Simulation summary

PBE gives ScInGa2O6 (R3, rhombohedral) (+1% biaxial strain parallel to (0001)) a cell parameter a of 5.332 Å, a c-axis lattice parameter of 13.90 Å, a mass density of 5.752 g/cm^3, a mean nearest-neighbour distance of 2.000 Å, a shortest Ga–neighbor distance in the first coordination shell of 1.967 Å and a maximum distance from Ga to its first-shell neighbors of 2.167 Å. RPBE predicts that NaInCl4 (sodium tetrachloroindate) (R-3m, rhombohedral) has an electron effective mass m* of 0.54 m₀. revPBE+U gives CdMnTe2 (P3m1) (at 1.5 GPa) a magnetic moment per atom of 1.25 μ_B/atom. rev-vdW-DF2 predicts that ordered GeS0.25Se0.75 (P21, monoclinic) (uniaxial [010] strain of +2.4%) has a strain energy Es of 0.760 meV per atom and a stress along the uniaxial loading direction (positive for tension) of 0.519 GPa. PBEsol gives InAlPAs (P3m1, trigonal) (-1% biaxial strain parallel to (0001)) a cell parameter a of 4.038 Å, a c-axis lattice parameter of 6.730 Å, a mass density of 4.329 g/cm^3, a mean nearest-neighbour distance of 2.427 Å, a shortest In–neighbor distance in the first coordination shell of 2.510 Å and a maximum distance from In to its first-shell neighbors of 2.628 Å. PBE gives wurtzite boron arsenide (-1.2% biaxial strain parallel to (0001)) a strain energy Es of 4.650 meV per atom and a mean biaxial stress (tension positive) of -4.544 GPa. PBEsol gives Ta5TiC6 (C2/m, monoclinic) (-1.5% biaxial strain parallel to (001)) a volume per atom of 10.6 Å³ per atom. PBEsol gives BaFe2PAs (I4mm, tetragonal) (uniaxial [110] strain of +2.4%) a volume per atom of 18.2 Å³ per atom.